When the reaction O-Si(nPr)Cl2* + H2O + H2O → O-Si(nPr)Cl(OH)* + HCl + H2O (co-reactant's ligand exchange; following O-H* + Si(nPr)Cl3 → O-Si(nPr)Cl2* + HCl; the grafted Si is bonded to one O of the surface) on silanol-terminated SiO2(101) in the α-cristobalite structure, αOH = 4.9 OH/nm² (single silanols only) (surface supercell of 1.63 nm²) is calculated with ωB97M-V//r2SCAN+rVV10 (remark: r2SCAN+rVV10 missed its lab check on barriers; a higher saddle may lie on the way; a lower path may exist), the activation energy (largest minimum-to-saddle rise) is 0.96 eV, the saddle-point energy relative to the separated reactants is -0.16 eV and the ΔE‡_rev, largest rise from a minimum to a saddle is 0.82 eV.

We ran rev-vdW-DF2//r2SCAN+rVV10 on the etch step (*Si)(*SiH)SiCl2 + HCl(g) → (*Si)SiCl3 + *SiH2 (HCl breaking the Si-Si chain bond; once the site has reacted with 1 HCl) on Si(110), with one H on each top Si atom (1.25 nm² cell) (remark: r2SCAN+rVV10 missed its lab check on barriers) and found that its activation barrier relative to the adsorbed reactants is 1.55 eV.

When the etch step (*Ge)(*GeF)2GeF + F(g) → (*GeF)2GeF2 + *Ge• (F• breaking the Ge-Ge back bond) on Ge(110) with one F bonded to every outermost Ge atom (cell area 1.36 nm²) is calculated with r2SCAN+rVV10 (remark: this method missed its lab check on barriers; no saddle was found; semilocal DFT tends to lower or remove radicals' barriers), the activation barrier relative to the initial state is 0.00 eV.

We ran HSE06-D3(BJ)//r2SCAN+rVV10 on the reaction O-H* + InMe3 → O-InMe2* + CH4 (first ligand exchange) on β-Si3N4(0001) surface with 6.0 OH/nm² and 6.0 NH/nm² (simulation cell of area 1.50 nm²) (remark: r2SCAN+rVV10 missed its lab check on barriers) and found that its energy barrier relative to the adsorbed reactants is 0.65 eV, its relative energy of the TS (separated reactants = 0) is -0.21 eV, its Ea,rev (from adsorbed products) is 1.53 eV and its overall ΔE‡ including the desorption step (greatest rise from any state to any that follows it) is 0.65 eV.

When the etch step (*Ge)(*Si)Ge(OH)2 + H2O(g) + H2O(g) → (*Ge)Ge(OH)3 + *SiH + H2O(g) (H2O breaking the Ge-Si back bond, with a second H2O as the proton's relay; once the site has reacted with 1 H2O) on Si0.5Ge0.5(100)-(2×1), with one H on each dimer atom (at the Ge that starts bonded to O at 1.79, O at 1.80, Si at 2.40 and Ge at 2.44 Å, whose 2.40 Å bond breaks, 1.22 nm² cell) is calculated with HSE06-D3(BJ)//r2SCAN+rVV10 with a ωB97M-V cluster correction (remark: r2SCAN+rVV10 missed its lab check on barriers; a lower path may exist; one random arrangement of the alloy), the activation barrier relative to the adsorbed reactants is 2.44 eV, the relative TS energy (separated reactants = 0) is 1.50 eV and the reverse barrier height measured from the adsorbed product state is 1.75 eV.

We ran rev-vdW-DF2//r2SCAN+rVV10 on the reaction InMe2* → InMe* + Me* (further dissociation; following InMe3 → InMe2* + Me*; the grafted In is bonded to two O of the surface) on clean m-HfO2(-111) (simulation cell of area 1.31 nm²) (remark: not checked against measurements) and found that its Ea is 1.14 eV and its Ea (reverse) is 0.02 eV.

We ran rev-vdW-DF2//r2SCAN+rVV10 on the etch step *AsH + HCl(g) → Cl (on 1 Ga) + *AsH-H (HCl splitting its H-Cl bond; once the site has reacted with 1 HCl) on (110) face of GaAs with no preadsorbed species (in-plane cell area of 1.35 nm²) (remark: not checked against measurements; a barrierless path may exist) and found that its activation barrier relative to the adsorbed reactants is 0.79 eV, its relative TS energy (separated reactants = 0) is 0.12 eV and its Ea (reverse) is 0.50 eV.

When the reaction NH3(g) + C2H5* → NH2* + C2H6(g) (exchange with a surface group; the molecule's H atom bonds to the surface group's C atom, and the rest of the molecule stays on the surface) at a surface Al atom on otherwise H-covered AlN(0001) (H on three top atoms in four, a neighbouring Al bears H, 1.00 nm² cell) is calculated with ωB97M-V//r2SCAN+rVV10 (remark: not checked against measurements; a higher saddle may lie on the way; the barrier may be largely the molecule's release from another site), the activation barrier relative to the adsorbed state is 1.63 eV, the saddle-point energy relative to the separated reactants is -0.92 eV and the activation energy of the reverse reaction starting from the adsorbed products is 1.11 eV.